DFT results

According to DFT (r2SCAN), diffusion of the pair of substitutional C and a vacancy on Si sites along the coincidence interface of tetragonal WSi2(110) with Ti-terminated TiN(111) (surface cell ratio 4:9, misorientation 0.2°, ε1 = 1.2% and ε2 = 0.4% in TiN) (remark: this method missed its lab check; an idealized interface) has a defect segregation energy with respect to bulk WSi2 (negative = bound) of -1.30 eV.